Computed values

compound	system	functional	remark	result
amorphous phase of In-Ga-Zn-O with 3:1:2 cation stoichiometry	O atom (neighbours Zn at 2.02 Å (which has 4 O), Zn at 2.02 Å (4 O), In at 2.08 Å (5 O), In at 2.10 Å (5 O); 2.67 Å from the defect) at an O vacancy (charge +2; the missing O was bonded to 4 In; nearest metals In at 2.0 Å, In at 2.3 Å, In at 2.4 Å, In at 2.4 Å and Ga at 3.3 Å)	HSE06 on r2SCAN geometries	such values missed their lab check; a learned potential made the glass; includes a lasting rearrangement of the glass; the sign means little, as η is near 1	quadrupole coupling C_Q of ¹⁷O 3.37 MHz; field-gradient asymmetry η 0.95
low-density amorphous InGaZnO4 (5.53 g/cm³)	O atom (bonded to 1 Ga and 3 Zn; 3.04 Å from the defect) at interstitial H (charge +1; as a hydroxyl; nearest metals Zn at 2.4 Å, Zn at 2.5 Å, Zn at 2.7 Å, In at 3.1 Å and Ga at 3.4 Å)	LAK on r2SCAN geometries	such values missed their lab check; a learned potential made the glass; includes a lasting rearrangement of the glass	quadrupole coupling C_Q of ¹⁷O 1.61 MHz
amorphous In-Ga-Zn oxide (In:Ga:Zn = 10:1:1)	O atom (bonded to 3 In and 1 Zn at 2.01 to 2.43 Å), defect-free, quenched sample 4	r2SCAN	such values missed their lab check; a learned potential made the glass	quadrupole coupling C_Q of ¹⁷O 1.97 MHz; field-gradient asymmetry η 0.68
amorphous phase of In-Ga-Zn-O with 2:1:1 cation stoichiometry	O atom (bonded to 1 In, 1 Ga and 1 Zn; 2.76 Å from the defect) at an O vacancy holding two H (charge 0; as two H on metals; the missing O was bonded to 2 In and 2 Zn; nearest metals Zn at 2.0 Å, In at 2.1 Å, In at 2.2 Å, Zn at 2.5 Å and Zn at 3.4 Å)	r2SCAN	such values missed their lab check; a learned potential made the glass	quadrupole coupling C_Q of ¹⁷O 4.34 MHz; field-gradient asymmetry η 0.46
indium zinc oxide (amorphous, 2 In per 1 Zn)	O atom (bonded to 4 In at 2.10 to 2.20 Å), defect-free quenched configuration #1	r2SCAN	such values missed their lab check; a learned potential made the glass	quadrupole coupling C_Q of ¹⁷O -2.31 MHz; field-gradient asymmetry η 0.68
amorphous In-Ga-Zn oxide (In:Ga:Zn = 1:1:2)	O atom (bonded to 1 In and 2 Ga; 2.79 Å from the defect) at an O vacancy (charge 0; the missing O was bonded to 1 In, 1 Ga and 2 Zn; nearest metals Ga at 1.7 Å, Zn at 1.7 Å, In at 1.8 Å, Zn at 2.3 Å and In at 3.4 Å)	r2SCAN	such values missed their lab check; a learned potential made the glass; the sign means little, as η is near 1	quadrupole coupling C_Q of ¹⁷O -4.82 MHz; field-gradient asymmetry η 0.96
indium gallium oxide (amorphous, 3 In per 1 Ga)	O atom (bonded to 4 In; to 3 In without the defect; 2.69 Å from the defect) at interstitial H (charge -1; as H on metal; nearest metals In at 1.8 Å, In at 2.1 Å, In at 3.1 Å, In at 3.5 Å and In at 3.7 Å)	HSE06 on r2SCAN geometries	such values missed their lab check; a learned potential made the glass; usually not the lowest form at this charge	quadrupole coupling C_Q of ¹⁷O 2.80 MHz
amorphous Ga-Zn oxide (Ga:Zn = 2:1)	O atom (bonded to 3 Ga; 2.84 Å from the defect) at an O vacancy holding one H (charge -1; as H on metal; the missing O was bonded to 2 Ga and 1 Zn; nearest metals Ga at 1.3 Å, Ga at 2.0 Å, Zn at 2.1 Å, Ga at 3.1 Å and Ga at 3.3 Å)	HSE06 on r2SCAN geometries	such values missed their lab check; a learned potential made the glass; metals trap two of the electrons, and in HSE06 such forms are almost never as stable as charge +1	quadrupole coupling C_Q of ¹⁷O 6.27 MHz
amorphous phase of In-Ga-Zn-O with 4:2:3 cation stoichiometry	O atom (bonded to 2 In, 1 Ga and 1 Zn; 3.65 Å from the defect) at interstitial H (charge -1; as a hydroxyl; nearest metals Zn at 2.7 Å, Ga at 2.7 Å, Zn at 2.7 Å, In at 2.8 Å and In at 3.0 Å)	HSE06 on r2SCAN geometries	such values missed their lab check; a learned potential made the glass; metals trap two of the electrons, and in HSE06 such forms are almost never as stable as charge +1; includes a lasting rearrangement of the glass	quadrupole coupling C_Q of ¹⁷O -1.50 MHz
amorphous phase of In-Ga-Zn-O with 3:1:1 cation stoichiometry	O atom (bonded to 4 In at 2.06 to 2.20 Å), defect-free quenched configuration #4	LAK on r2SCAN geometries	such values missed their lab check; a learned potential made the glass	quadrupole coupling C_Q of ¹⁷O 1.22 MHz
amorphous In-Ga-Zn oxide (In:Ga:Zn = 2:1:3)	O atom (bonded to 1 In and 3 Zn; 3.59 Å from the defect) at an O vacancy (charge +2; the missing O was bonded to 1 In, 1 Ga and 2 Zn; nearest metals Zn at 2.1 Å, Zn at 2.2 Å, In at 2.4 Å, Ga at 2.5 Å and In at 3.0 Å)	HSE06 on r2SCAN geometries	such values missed their lab check; a learned potential made the glass	quadrupole coupling C_Q of ¹⁷O -1.72 MHz
amorphous In-Ga-Zn oxide (In:Ga:Zn = 1:3:6)	O atom (bonded to 1 In and 2 Zn; 3.56 Å from the defect) at interstitial H (charge -1; as a hydroxyl; nearest metals Zn at 2.4 Å, Zn at 2.7 Å, In at 2.7 Å, In at 2.7 Å and In at 2.8 Å)	HSE06 on r2SCAN geometries	such values missed their lab check; a learned potential made the glass; metals trap two of the electrons, and in HSE06 such forms are almost never as stable as charge +1; includes a lasting rearrangement of the glass	quadrupole coupling C_Q of ¹⁷O 5.19 MHz
amorphous phase of In-Ga-Zn-O with 4:1:1 cation stoichiometry	O atom (bonded to 1 In, 1 Ga and 1 Zn; 3.72 Å from the defect) at an O vacancy (charge +2; the missing O was bonded to 1 In, 1 Ga and 2 Zn; nearest metals In at 2.3 Å, Zn at 2.4 Å, Zn at 2.5 Å, Ga at 3.1 Å and Zn at 3.2 Å)	LAK on r2SCAN geometries	such values missed their lab check; a learned potential made the glass; includes a lasting rearrangement of the glass	quadrupole coupling C_Q of ¹⁷O 5.01 MHz
indium gallium oxide (amorphous, 1 In per 1 Ga)	O atom (bonded to 2 In and 1 Ga at 1.88 to 2.12 Å), defect-free quenched configuration #1	HSE06 on r2SCAN geometries	such values missed their lab check; a learned potential made the glass	quadrupole coupling C_Q of ¹⁷O 6.12 MHz
amorphous phase of In-Ga-Zn-O with 1:3:2 cation stoichiometry	O atom (bonded to 1 In, 1 Ga and 2 Zn; 2.59 Å from the defect) at an O vacancy holding one H (charge +1; as H on metal; the missing O was bonded to 1 In and 2 Ga; nearest metals Ga at 1.9 Å, Ga at 1.9 Å, In at 2.7 Å, Zn at 3.4 Å and In at 3.5 Å)	r2SCAN	such values missed their lab check; a learned potential made the glass	quadrupole coupling C_Q of ¹⁷O 2.39 MHz; field-gradient asymmetry η 0.81
amorphous In-Ga oxide (In:Ga = 1:2)	O atom (bonded to 2 In and 1 Ga; 3.94 Å from the defect) at interstitial H (charge +1; as a hydroxyl; nearest metals Ga at 2.3 Å, In at 2.5 Å, In at 2.5 Å, Ga at 2.7 Å and Ga at 2.9 Å)	r2SCAN	such values missed their lab check; a learned potential made the glass	quadrupole coupling C_Q of ¹⁷O 4.48 MHz; field-gradient asymmetry η 0.39
indium zinc oxide (amorphous, 1 In per 1 Zn)	O atom (bonded to 1 In and 2 Zn; to 2 In and 2 Zn without the defect; 3.45 Å from the defect) at an O vacancy (charge +2; the missing O was bonded to 4 In; nearest metals In at 2.3 Å, In at 2.3 Å, In at 2.3 Å, In at 2.5 Å and In at 3.3 Å)	HSE06 on r2SCAN geometries	such values missed their lab check; a learned potential made the glass; the structure isn't a minimum in HSE06; includes a lasting rearrangement of the glass	quadrupole coupling C_Q of ¹⁷O 4.15 MHz
amorphous In-Zn oxide (In:Zn = 1:3)	O atom (bonded to 4 Zn at 1.94 to 2.22 Å), defect-free, quenched sample 4	r2SCAN	such values missed their lab check; a learned potential made the glass	quadrupole coupling C_Q of ¹⁷O 2.69 MHz; field-gradient asymmetry η 0.46
amorphous In-Ga-Zn oxide (In:Ga:Zn = 1:2:1)	O atom (neighbours Ga at 1.95 Å (which has 5 O), Ga at 2.09 Å (5 O), In at 2.13 Å (4 O), In at 2.32 Å (6 O); 2.85 Å from the defect) at interstitial H (charge -1; as H on metal; nearest metals In at 1.8 Å, In at 2.6 Å, In at 3.2 Å, In at 3.4 Å and Ga at 3.4 Å)	LAK on r2SCAN geometries	such values missed their lab check; a learned potential made the glass; usually not the lowest form at this charge	quadrupole coupling C_Q of ¹⁷O -2.73 MHz; field-gradient asymmetry η 0.32